We ran r²SCAN+rVV10 on SrMg2N2 (P-3m1) and found that its density is 3.83 g cm⁻³, its ΔE vs. competing phases is -42 meV atom⁻¹ and its cohesive energy of the solid is 3.96 eV atom⁻¹.

We ran r²SCAN on Hf5ZrON4 (Cm) and found that its E_f is -1.84 eV atom⁻¹.

We ran r²SCAN on Hf3Te (P4/nmm) and found that its calculated band gap Eg is 0.00 eV.

We ran r²SCAN on the (100) surface of Pb24Ti7GeO40 (P1) and found that its surface energy σ is 0.38 J/m2.

We ran r²SCAN on a (100)-oriented surface of TiV2O7 (Pa-3) and found that its surface energy σ is 0.39 J/m2.

When Ca6Pt5 (C2/m) is calculated with r²SCAN, the density is 7.43 g cm⁻³, the ΔE vs. competing phases is 46 meV atom⁻¹, the cohesive energy of the solid is 4.62 eV atom⁻¹ and the total density of states (TDOS) at EF is 0.28 per eV per atom.

We ran r²SCAN+rVV10 on BaGa2GeSe6 (BGGSe) (P1) and found that its density is 5.15 g cm⁻³, its ΔE vs. competing phases is -6 meV atom⁻¹ and its cohesive energy of the solid is 3.84 eV atom⁻¹. Measurements on BaGa2GeSe6 (trigonal, R3) find a density of 5.201 g/cm³ (X-ray density).

When SiPN3 (P21) is calculated with r²SCAN+rVV10, the net magnetization is 0.00 Bohr magnetons per atom.

We ran r²SCAN on Gd24Ga7AlO48 (Cm) and found that its modulus of rigidity (G) is 62 GPa and its modulus of elasticity in tension is 164 GPa.

We ran r²SCAN on ScHf3Si4 (Pmm2) and found that its weighted surface energy of the Wulff shape is 1.67 J/m2, its fraction of the Wulff shape covered by the predominant {hkl} family is 59.6 %, its Wulff shape flatness is 1.06, its elongation ratio of the Wulff shape is 1.14, its Wulff shape sphericity Ψ is 0.90 and its energy of formation for a particle 5 nanometres in size is -0.612 eV atom⁻¹.

We ran r²SCAN on the (110) surface of Ta2NbRu (Fm-3m) and found that its non-dissociative H2O adsorption energy with the r2SCAN functional is -0.85 eV.

We ran r²SCAN on TiMnPt2 (P4/mmm) and found that its net magnetization is 0.73 Bohr magnetons per atom.